Si-Si bond-breaking attack of OH⁻(aq) on the SiH2(SiH3)-SiH3 cluster model of silicon, 1 further explicit water, etchant at 1 mol/L, associative path | ωB97M-V/SMD//B3LYP-D4 (remark: this method missed its lab check; with so few waters the separated reactants lie too high, so the etchant seems too reactive) | electronic energy of the entrance-channel complex relative to the separated-reactant asymptote: -14.6 kJ mol⁻¹ | electronic energy of intermediate 1 (adduct) referenced to the infinitely separated reactants: -42.1 kJ mol⁻¹ | E_elec of the Si–Si cleavage transition state TS2 relative to the sum of the isolated reactant energies: -32.1 kJ mol⁻¹ | electronic energy of the second intermediate (bond cleaved, new group on the central atom) relative to the separated reactants: -36.4 kJ mol⁻¹ | electronic energy of TS3 (H transfer) relative to the separated reactants: -24.1 kJ mol⁻¹ | electronic energy change from the isolated reactants to the product complex: -120.2 kJ mol⁻¹
aqueous Mo-O scission with HF as the etching species (MoO2(OH)-OMoO2OH cluster for MoO3), 3 extra explicit H2O, [etchant] = 1 M, incoming ligand coordinates to the metal first | ωB97M-V/SMD//B3LYP-D4 (remark: this method missed its lab check; includes the metal's uptake of water; the metal may hold too few waters; forms with a further bridge, which can be much lower, were left out) | electronic energy of the entrance-channel complex relative to the separated-reactant asymptote: -63.6 kJ mol⁻¹ | relative electronic energy of TS1 (Mo–F formation and H transfer, separated reactants set to zero): -46.3 kJ mol⁻¹ | E_elec(TS2, Mo–O breaking and H transfer) − E_elec(separated reactants): -51.3 kJ mol⁻¹ | electronic energy change from the isolated reactants to the product complex: -72.3 kJ mol⁻¹
aqueous cleavage of the Ge-Ge bond of Ge(OGeH3)(GeH3)2-GeH3 (a cluster model of germanium under its native oxide) by water, in neat water with 3 additional explicit waters, associative route | ωB97M-V/SMD//B3LYP-D4 (remark: this method missed its lab check) | electronic energy of the entrance-channel complex relative to the separated-reactant asymptote: -38.9 kJ mol⁻¹ | relative electronic energy of TS1 (Ge–O formation and H transfer, separated reactants set to zero): 85.5 kJ mol⁻¹ | electronic energy of intermediate 1 (adduct) referenced to the infinitely separated reactants: 83.1 kJ mol⁻¹ | E_elec of the Ge–Ge cleavage transition state TS2 relative to the sum of the isolated reactant energies: 90.3 kJ mol⁻¹ | electronic energy of the second intermediate (bond cleaved, new group on the central atom) relative to the separated reactants: 86.0 kJ mol⁻¹ | electronic energy of TS3 (H transfer) relative to the separated reactants: 93.5 kJ mol⁻¹
aqueous Si-N acid hydrolysis of Si(OH)3-NHSi(NH2)3 (SiN cluster model) with H3O⁺, 1 M etchant, 3 more waters treated explicitly, associative channel | ωB97M-V/SMD//B3LYP-D4 (remark: this method missed its lab check) | electronic energy of the entrance-channel complex relative to the separated-reactant asymptote: -100.0 kJ mol⁻¹ | ΔE‡_el (separated reactants → TS1, Si-O bond formation): -48.5 kJ mol⁻¹ | electronic energy of intermediate 1 (adduct) referenced to the infinitely separated reactants: -62.5 kJ mol⁻¹ | electronic energy change from the isolated reactants to transition state 2 (hydrogen transfer): -54.8 kJ mol⁻¹ | electronic energy change on forming the second intermediate (an adduct) from the isolated reactants: -89.3 kJ mol⁻¹ | electronic energy of TS3 (Si-N bond cleavage) relative to the separated reactants: -83.2 kJ mol⁻¹